[BEEF-vdW] LiScAu intermetallic [Cmcm, no. 63]: total magnetic moment per atom = 0.00 μ_B/atom
[DFT-r2SCAN] Li2MgGa4 intermetallic [P63/mmc, no. 194]: total magnetic moment per atom = 0.00 μ_B/atom
[DFT-PBEsol] corundum-type Ti2O3: total magnetic moment per atom = 0.00 μ_B/atom
[r2SCAN+rVV10] calcium yttrium telluride (Ca5Y2Te7) [I4/mmm, no. 139]: total magnetic moment per atom = 0.00 μ_B/atom
[DFT-r2SCAN] titanium tin oxide (Ti6Sn2O) [P-3m1, no. 164] (remark: the magnetic order is undecided): total magnetic moment per atom = 0.00 μ_B/atom
[DFT-r2SCAN] LuB3O6 [Ibam, no. 72]: total magnetic moment per atom = 0.00 μ_B/atom
[optB86b-vdW] Pd2Hg intermetallic [P-3m1, no. 164]: total magnetic moment per atom = 0.00 μ_B/atom
[r2SCAN+U] Cs4KNiO4 [P21/c] (remark: the magnetic order is undecided): total magnetic moment per atom = 0.00 μ_B/atom
[r2SCAN+U] VO(OH) [Pc, no. 7]: total magnetic moment per atom = 0.00 μ_B/atom
[r2SCAN+U+rVV10] titanium tungsten chloride (TiWCl6) [P-31m, no. 162]: total magnetic moment per atom = 0.25 μ_B/atom
[r2SCAN+rVV10] CdZn(CN2)2 [I-42d, no. 122]: total magnetic moment per atom = 0.00 μ_B/atom
[DFT-HSE06] SrLaZrTaO4N2 [Pc]: total magnetic moment per atom = 0.00 μ_B/atom